YTa7O19 (P-6c2), at 300 K / r2SCAN meta-GGA / frequency below which heat is carried in 100 nm grains (50%) 63 cm-1 / frequency below which heat is carried in 100 nm grains (90%) 314 cm-1